Computed values

With DFT (r2SCAN), we obtain for an O atom (bonded to 2 In and 1 Ga; 3.93 Å from the defect) at interstitial H (charge +1; as a hydroxyl; nearest metals In at 2.4 Å, In at 2.4 Å, In at 3.0 Å, Ga at 3.1 Å and Ga at 3.1 Å) in amorphous In-Ga-O with In:Ga = 2:1 (remark: such values missed their lab check; a learned potential made the glass) a NQCC C_Q for ¹⁷O of 3.29 MHz and a quadrupolar asymmetry of 0.46.
With DD-PBE0 on HSE06 geometries, we obtain for a nearest-neighbor Ca_Al–C_N pair in AlN (charge +1, spin 1/2, about Cs symmetry, nucleus: Al with 4 N at 1.85 to 1.91 Å, 1.91 Å from the atom with the most spin, mean of 2 alike) (remark: this charge is never the stable one) a net spin within the atom's Voronoi cell of -0.005 electrons.
With ωB97M-V/SMD//B3LYP-D4, we obtain for the Si-C bond of Si(OH)3-CF3 cleaved by water in aqueous solution (a cluster model of an as-made or plasma-treated low-k film) (neat H₂O, 3 added explicit H₂O, associative route other than the lowest-lying one located) (remark: this method missed its lab check) a Δ‡G at 25 °C (greatest increase from the reactants or any preceding local minimum) of 93.1 kJ mol⁻¹.
With r2SCAN+rVV10, we obtain for the reaction Si-O + H2 → Si-H + H-O of one molecule with one Si-O bond in La2Si2O7 with an amorphous structure (single typical site, bond length 1.61 Å, target Si coordination: 4 O, leaving O coordination: 1 Si and 2 La, angles to the bond at O: 95°, 139°) (remark: a learned potential made the glass) a ZPVE contribution to the reactant-complex energy (w.r.t. the infinitely separated molecule and glass) of 0.17 eV.
Calculations on aqueous-phase Ge–O bond scission in the cluster model Ge(GeH3)(OH)2–OGeH3 of native GeOx, etchant HF (plus 3 explicit H2O, etchant conc. 1 M, proceeding associatively on a path other than the lowest found) with ωB97M-V/C-PCM//B3LYP-D4 (remark: this method missed its lab check) yield a Δ‡G at 25 °C (greatest increase from the reactants or any preceding local minimum) of 61.1 kJ mol⁻¹.
With r2SCAN+rVV10, we obtain for CuLaP2Se6 (monolayer, CuInP2S6-type) (high-symmetry nonpolar form, at the FE lattice parameters) (remark: not checked against measurements) a total energy minus that of the polar form of 140.41 meV per 10-atom cell.
Calculations on the reaction MoF5* + SiI3* → MoF4* + SiFI3* on Si-terminated Mo5Si3(110) with optB88-vdW//rev-vdW-DF2 (remark: the same calculation in rev-vdW-DF2 missed its lab check) yield a ΔE‡ from the separately adsorbed reactants of 0.93 eV.
Calculations on an O atom (bonded to 3 In and 1 Zn; 2.87 Å from the defect) at an O vacancy holding two H (charge +2; as one H on metal and a hydroxyl; the missing O was bonded to 3 In and 1 Zn; nearest metals Zn at 1.8 Å, In at 2.2 Å, In at 2.3 Å, In at 2.8 Å and In at 3.0 Å) in amorphous In-Zn-O with In:Zn = 1:1 with DFT (r2SCAN) (remark: not checked against measurements; a learned potential made the glass; without the cell's charged background, about 0.2 eV higher per unit of positive charge; with the core hole its sign may differ) yield an O 1s binding energy shift in the initial-state approximation, relative to the O mean in the pristine film of 0.46 eV and an O 1s binding energy shift in the initial-state approximation, relative to the same atom without the defect of 0.21 eV.